Simulation summary

Within r2SCAN+rVV10, a freestanding (100)-oriented rutile TiO2 (P42/mnm) film 6 cation layers thick (uncapped, biaxial strain: -2%) (remark: not checked against measurements) is found to have an average bond length d_avg in cation layer 1 from the surface (mean of both sides of the slab) of 1.879 Å, an average bond length d_avg in cation layer 2 from the surface (mean of both sides of the slab) of 1.931 Å and an average bond length d_avg in cation layer 3 from the surface (mean of both sides of the slab) of 1.940 Å.